Hf5Ga3 in P63/mcm was studied in DFT-r2SCAN, where its mean energy of a set of vacancies equals 2.52 eV.

the (010) Ag5Ga2 surface in C2/c was studied in DFT-r2SCAN, where its work function equals 4.43 eV.

Hf3ZrC2 in R-3m was studied in DFT-r2SCAN, where its density equals 10.88 g/cm³, its energy above competing phases equals 45 meV/atom, its cohesive energy equals 7.44 eV/atom and its states at Fermi level equals 0.56 per eV per atom.

Rh2CuZn3 in Cmmm was studied in DFT-r2SCAN, where its shear modulus equals 72 GPa and its Young's modulus equals 191 GPa.

Ni replacing Al (Ni(Al)) in Al2GeTe in I-42d was studied in the study of a defect (r²SCAN, against HSE06's band edges), where its defect's formation energy in mid-gap, under the growth that favours it equals 3.15 eV.

Within r²SCAN+rVV10, against HSE06's band edges, H in an interstitial position (H(i)) in NaAgCl4 in P21/c is found to have a defect's deepest level, from the nearer band edge of 0.93 eV, a defect's donor level, below the conduction-band bottom of 0.95 eV and a formation energy of interstitial H⁺ at the valence-band top of -1.05 eV.

Y7BeIn8Te16 in C2 was studied in DFT-r2SCAN, where its net moment equals 0.00 μB/atom.

Within r²SCAN+rVV10, a neutral I vacancy (V(I)) in Hg2CdI6 in C2/c is found to have a change of the net moment by a vacancy of 1 μB.